Calculated properties

Crystal & Symmetry & System & Theory & Remark & Substitution energy [eV] \\
\hline
Al$_{5}$Ga$_{3}$N$_{7}$P & #156 & Si substitutional on Al (SiAl) (site 2 of 5), site fraction 1/15 & PBEsol+D3(BJ) & doubtful: it includes the strain energy of another functional's geometry & 2.1 \\